Computed values

We ran r2SCAN meta-GGA on Mg2Au6Sn (C2/m, monoclinic) and found that its small-sphere absorption in water over the 400–700 nm range is 16 μm²/μm³ and its small-sphere absorption in water over the 700–1350 nm range is 3.1 μm²/μm³. When Mn2RhN (R3m, rhombohedral) is calculated with r2SCAN meta-GGA, the small-sphere absorption in water over the 400–700 nm range is 16 μm²/μm³ and the small-sphere absorption in water over the 700–1350 nm range is 4.5 μm²/μm³. We ran r2SCAN meta-GGA on HfGa2 (Cmmm, orthorhombic) and found that its small-sphere absorption in water over the 400–700 nm range is 10 μm²/μm³ and its small-sphere absorption in water over the 700–1350 nm range is 4.5 μm²/μm³. When CuAu-type copper indium diselenide is calculated with r2SCAN+rVV10, the small-sphere absorption in water over the 400–700 nm range is 8.2 μm²/μm³ and the small-sphere absorption in water over the 700–1350 nm range is 2.6 μm²/μm³. When PtAg2Au5 (Pbam, orthorhombic) is calculated with r2SCAN meta-GGA, the small-sphere absorption in water over the 400–700 nm range is 24 μm²/μm³ and the small-sphere absorption in water over the 700–1350 nm range is 3.9 μm²/μm³. When Rh4CuAl5 (P4/mmm) is calculated with r2SCAN meta-GGA, the small-sphere absorption in water over the 400–700 nm range is 20 μm²/μm³ and the small-sphere absorption in water over the 700–1350 nm range is 4.8 μm²/μm³. When Ti6Ge2As (P-62m) is calculated with r2SCAN meta-GGA, the small-sphere absorption in water over the 400–700 nm range is 15 μm²/μm³ and the small-sphere absorption in water over the 700–1350 nm range is 3.9 μm²/μm³. When TiNbRhIr (I-4m2, tetragonal) is calculated with r2SCAN meta-GGA, the small-sphere absorption in water over the 400–700 nm range is 8.8 μm²/μm³ and the small-sphere absorption in water over the 700–1350 nm range is 5.5 μm²/μm³. We ran r2SCAN+rVV10 on indium antimonide-IV (Cmcm, orthorhombic) and found that its small-sphere absorption in water over the 400–700 nm range is 8.5 μm²/μm³ and its small-sphere absorption in water over the 700–1350 nm range is 3.1 μm²/μm³. We ran r2SCAN meta-GGA on NbMnCo (Imma, orthorhombic) and found that its small-sphere absorption in water over the 400–700 nm range is 9.5 μm²/μm³ and its small-sphere absorption in water over the 700–1350 nm range is 3.3 μm²/μm³. We ran r2SCAN meta-GGA on Sc2SiSe (R-3m, rhombohedral) and found that its small-sphere absorption in water over the 400–700 nm range is 17 μm²/μm³ and its small-sphere absorption in water over the 700–1350 nm range is 5.9 μm²/μm³. When TiW3 (Fm-3m) is calculated with r2SCAN meta-GGA, the small-sphere absorption in water over the 400–700 nm range is 12 μm²/μm³ and the small-sphere absorption in water over the 700–1350 nm range is 5.2 μm²/μm³. We ran r2SCAN meta-GGA on Li2Mg3Au2Cd (P-4m2, tetragonal) and found that its small-sphere absorption in water over the 400–700 nm range is 33 μm²/μm³ and its small-sphere absorption in water over the 700–1350 nm range is 1.6 μm²/μm³. We ran r2SCAN meta-GGA on Zr8Co2Zn (C2/m, monoclinic) and found that its small-sphere absorption in water over the 400–700 nm range is 12 μm²/μm³ and its small-sphere absorption in water over the 700–1350 nm range is 3.9 μm²/μm³. When Sr4AgAu (P4/mmm, tetragonal) is calculated with r2SCAN meta-GGA, the small-sphere absorption in water over the 400–700 nm range is 65 μm²/μm³ and the small-sphere absorption in water over the 700–1350 nm range is 7.6 μm²/μm³. We ran r2SCAN meta-GGA on HfAuGa2 (P4/mmm) and found that its small-sphere absorption in water over the 400–700 nm range is 12 μm²/μm³ and its small-sphere absorption in water over the 700–1350 nm range is 5.7 μm²/μm³. We ran r2SCAN+rVV10 on BaLaCu2Sb2 (P-3m1) and found that its small-sphere absorption in water over the 400–700 nm range is 15 μm²/μm³ and its small-sphere absorption in water over the 700–1350 nm range is 1.8 μm²/μm³. When Zn7Ga (I4/mmm, tetragonal) is calculated with r2SCAN meta-GGA, the small-sphere absorption in water over the 400–700 nm range is 6.4 μm²/μm³ and the small-sphere absorption in water over the 700–1350 nm range is 0.31 μm²/μm³. When Li5URh6 (Cmmm) is calculated with r2SCAN meta-GGA, the small-sphere absorption in water over the 400–700 nm range is 13 μm²/μm³ and the small-sphere absorption in water over the 700–1350 nm range is 4.6 μm²/μm³. We ran r2SCAN meta-GGA on CaYNi4 (F-43m, cubic) and found that its small-sphere absorption in water over the 400–700 nm range is 19 μm²/μm³ and its small-sphere absorption in water over the 700–1350 nm range is 4.4 μm²/μm³. We ran r2SCAN meta-GGA on Ti6CoNi2 (Amm2, orthorhombic) and found that its small-sphere absorption in water over the 400–700 nm range is 9.8 μm²/μm³ and its small-sphere absorption in water over the 700–1350 nm range is 4.3 μm²/μm³. We ran r2SCAN meta-GGA on ZrPd3Au3 (P63/m) and found that its small-sphere absorption in water over the 400–700 nm range is 14 μm²/μm³ and its small-sphere absorption in water over the 700–1350 nm range is 4.3 μm²/μm³. When Ti6Sb2N (P-3m1, trigonal) is calculated with r2SCAN meta-GGA, the small-sphere absorption in water over the 400–700 nm range is 17 μm²/μm³ and the small-sphere absorption in water over the 700–1350 nm range is 4.9 μm²/μm³. When TiFeRh2 (P4/mmm, tetragonal) is calculated with r2SCAN meta-GGA, the small-sphere absorption in water over the 400–700 nm range is 7.5 μm²/μm³ and the small-sphere absorption in water over the 700–1350 nm range is 3.5 μm²/μm³. When Y2Sc3Si4 (P21/c, monoclinic) is calculated with r2SCAN meta-GGA, the small-sphere absorption in water over the 400–700 nm range is 16 μm²/μm³ and the small-sphere absorption in water over the 700–1350 nm range is 5.6 μm²/μm³. We ran r2SCAN meta-GGA on hafnium diarsenide (I4/mcm, tetragonal) and found that its small-sphere absorption in water over the 400–700 nm range is 7.5 μm²/μm³ and its small-sphere absorption in water over the 700–1350 nm range is 3.3 μm²/μm³. When Sc2HfTiP4 (P2/m, monoclinic) is calculated with r2SCAN meta-GGA, the small-sphere absorption in water over the 400–700 nm range is 14 μm²/μm³ and the small-sphere absorption in water over the 700–1350 nm range is 10 μm²/μm³. We ran r2SCAN meta-GGA on Pd2AuIn2 (P4/mbm) and found that its small-sphere absorption in water over the 400–700 nm range is 19 μm²/μm³ and its small-sphere absorption in water over the 700–1350 nm range is 6.4 μm²/μm³. We ran r2SCAN meta-GGA on Ti2Al4C5 (R-3m, rhombohedral) and found that its small-sphere absorption in water over the 400–700 nm range is 15 μm²/μm³ and its small-sphere absorption in water over the 700–1350 nm range is 6.2 μm²/μm³. When Hf2Pd3 (C2/m, monoclinic) is calculated with r2SCAN meta-GGA, the small-sphere absorption in water over the 400–700 nm range is 14 μm²/μm³ and the small-sphere absorption in water over the 700–1350 nm range is 7.9 μm²/μm³. When Sr2Pd3Zn4Al (P-4m2, tetragonal) is calculated with r2SCAN meta-GGA, the small-sphere absorption in water over the 400–700 nm range is 28 μm²/μm³ and the small-sphere absorption in water over the 700–1350 nm range is 4.0 μm²/μm³. When CuPtAsS2 (Cmc21, orthorhombic) is calculated with r2SCAN meta-GGA, the small-sphere absorption in water over the 400–700 nm range is 13 μm²/μm³ and the small-sphere absorption in water over the 700–1350 nm range is 3.6 μm²/μm³.